Calculated properties

r2SCAN+rVV10 predicts that a 5-layer stack of WS2 in AbA BcB CaC AbA CaC stacking (sites lettered from the bottom, anions in capitals) has a fixed lattice constant (a = a$_{monolayer}$) of 3.173 Å, a change in electrostatic potential from the bottom vacuum to the top vacuum of -110.2 mV and an out-of-plane polarization P_2D (positive upward) of -0.976 pC/m.
r2SCAN on r2SCAN+rVV10 geometries gives a freestanding HfO$_{2}$ membrane with (011) faces and 8 cation layers, derived from the polar oIII polymorph (Pca2_1) (polar axis c, with 1 × (O²⁻ added on the positive face and O²⁻ taken off on the negative face) per 37 Å² cell) (remark: not checked against measurements; includes the effect of the field from its faces' net charge; it may have no barrier to the lower form; rough, as the bare film leaves this phase; only metastable) a reaction energy ΔE$_{r}$ for placing charges on the bare slab's two surfaces (per pair, exothermic if negative) of 1.890 eV.
r2SCAN on r2SCAN+rVV10 geometries predicts that 2H-MoSe2 (P63/mmc) with Ta on 2% of the Mo sites (3.2×10²⁰ cm⁻³) (bulk layered crystal, periodic array of neutral dopants, at the undoped r2SCAN+rVV10 lattice, no spin-orbit coupling) (remark: the same calculation in HSE06 missed its lab check) has an optical effective mass of the undoped host at the same hole concentration in the rigid-band approximation of 0.960 m_e and a bare plasma frequency ω$_{p}$ of the pristine host under rigid-band p-type doping to the same carrier density of 0.681 eV.
RPBE on rescaled rev-vdW-DF2 geometries gives substitutional Cl on one Si site 3.0 Å below the Si-terminated NiSi$_{2}$(111) surface (remark: the same calculation in rev-vdW-DF2 missed its lab check on pure metals) a substitution energy of Cl for Si (Cl referenced to gas-phase HCl minus ½ H$_{2}$, Si to solid Si) of 3.34 eV and a segregation energy relative to the equivalent site 4.6 Å below the surface (negative if this site is favored) of -0.12 eV.
HSE06 on r2SCAN geometries predicts that an O atom (bonded to 3 In and 1 Zn at 2.02 to 2.34 Å) in InGaZnO$_{4}$ in the amorphous state (quenched, defect-free, sample ID 8) (remark: such values missed their lab check; a learned potential made the glass) has a ¹⁷O quadrupolar coupling constant C_Q of -1.95 MHz.
DFT-PBEsol gives the band of the Si-O stretch of OH bonded to Hf and Si (one mode per cell) at the reacting site after the step O-H* + HfCl4 → O-HfCl3* + HCl on Si(100)-(2×1) with coadsorbed OH and H (one pair per dimer, all OH along one edge of the dimer row) (cell covering 1.2 square nanometres) (remark: not checked against measurements; the product may have lower forms; rough, from few k-points) an infrared band strength per cell, summed over the two in-plane axes of 150 km/mol.
DFT-HSE06 gives Bi on the Al site in AlAs (remark: spin-orbit coupling matters here, and is left out) a (2+/+) level relative to the valence band maximum of 0.55 eV, a (2+/+) level's depth below the conduction band minimum of 1.54 eV, a (+/0) level relative to the valence band maximum of 1.07 eV and a (+/0) level's depth below the conduction band minimum of 1.02 eV.
ωB97M-V//ωB97X-D3(BJ) gives gaseous Zr(CF3)(OMe)3 (name: trimethoxo(trifluoromethyl)zirconium) a F 2p character of the vertically ionized orbital of 35 %, a C 2p character of the vertically ionized orbital of 24 %, a C 2s character of the vertically ionized orbital of 13 %, a Zr 4d character of the vertically ionized orbital of 10 %, an O 2p character of the vertically ionized orbital of 8 % and a fraction of the vertically ionized orbital outside the occupied free-atom shells of 5 %.
transition-state theory on optB88-vdW//r2SCAN+rVV10 gives the reaction O-H* + MoCp2H2 → O-MoH(C5H5)2* + H2 (MoCp2H2 = bis(cyclopentadienyl)dihydridomolybdenum) at a full inhibitor layer of bis(dimethylamino)dimethylsilane (bound by SiMe2(NMe2)2 + H* → SiC4H12N* + C2H7N; 2.1 per nm²) on a-SiO$_{2}$ (4.1 OH/nm²) (1.45 nm² surface unit cell, gas-phase pressure of 10 Pa) (remark: not checked against measurements; a spectator ligand has slipped on or left its metal; an unconfirmed saddle; one patch of a glass that a learned potential made; the separated products may be too high; the slab has a lower form; with estimated vibrations) a log10 of the net rate per site in s⁻¹ at 150 °C, for this reaction in the absence of competing ones of -23.2, a log10 of the net rate per site in s⁻¹ at 250 °C, for this reaction in the absence of competing ones of -18.8 and a log10 of the net rate per site in s⁻¹ at 350 °C, for this reaction in the absence of competing ones of -15.9.
rev-vdW-DF2 gives the surface reaction CH$_{3}$CH$_{2}$OH(ads) + F(ads) → CH$_{3}$CH$_{2}$O(ads) + HF(ads) on Mo(110) (remark: this method missed its lab check; a lower minimum lies just before the saddle) a ΔE‡ from the separately adsorbed reactants of 0.41 eV.
DFT (LDA) predicts that a stack of α-In2Se3-type In2S3 (fourfold side down), α-In2Se3-type In2S3 (fourfold side down) and α-In2Se3-type In2S3 (fourfold side up) (bottom to top) in AbBcA BcCaB CbAaC stacking (stacking listed bottom to top, anions in uppercase) (remark: not checked against measurements; rough, as the gap is nearly or fully closed) has a change in electrostatic potential from the bottom vacuum to the top vacuum of -1079.0 mV and an out-of-plane polarization P_2D (positive upward) of -9.554 pC/m.
LC-ωPBE-D3(BJ)/SMD//B3LYP-D4 gives the aqueous cleavage of the Si-C bond of Si(OH)3-CH2OH (a cluster model of a low-k film, as made or after a plasma) by water (neat H₂O, associative path, 3 added explicit H₂O) (remark: this method missed its lab check) a reactant-complex free energy at 25 °C, referenced to the free reactants of 14.4 kJ mol⁻¹, a ΔG(separated reactants → intermediate adduct) at 25 °C of 85.2 kJ mol⁻¹, a Gibbs free energy change ΔG on going from the separated reactants to the second TS (Si–C scission and hydrogen transfer) at 25 °C of 182.6 kJ mol⁻¹ and a Gibbs energy ΔG of the post-reactive complex relative to the reactants at infinite separation (25 °C) of -98.8 kJ mol⁻¹.